Within r2SCAN molecular dynamics, one impact of a neutral 25 eV Ar atom on a-SiO2 with 2.1 OSiMe3 nm⁻² and 2.1 OH nm⁻² (incident along the normal, aimed at a point 0.1 Å from the highest Si atom, on a line that passes 1.55 Å from H 1.8 Å above the top and 1.67 Å from H 1.9 Å above the top, slab at 0 K, depths below the host's highest atom, negative above it) (remark: the total energy wasn't well conserved; one trajectory, not a mean; a learned potential made the glass) is found to have a potential energy change at 49.1 fs of 11.30 eV, a potential energy change at 72.6 fs of 11.85 eV, a potential energy change at 94.1 fs of 11.31 eV, a potential energy change at 115.6 fs of 13.28 eV, a potential energy change at 156.4 fs of 14.56 eV and a potential energy change at 400.2 fs of 10.67 eV. Within r2SCAN molecular dynamics, the recoil ejection of N from the surface of clean Cu(111) surface after addition of 6.1 N/nm² (kick along the outward normal to the N atom, which has 4 N-Cu bonds to the surface and lies 0.16 Å below the highest atom, 0.66 nm² cell at 0 K, one trajectory after a recoil of 6.124 eV) is found to have a potential energy change at 86.74 fs of 5.43 eV and a potential energy change at 109.2 fs of 5.52 eV.